r2SCAN+rVV10 predicts that Sr3CdO4 [Pm-3m] has a density of 5.72 g/cm³, an energy above competing phases of 40 meV/atom and a cohesive energy of 4.89 eV/atom.

r2SCAN+rVV10 gives ScCrC2 [P6_3/mmc] a formation energy of -0.41 eV per atom.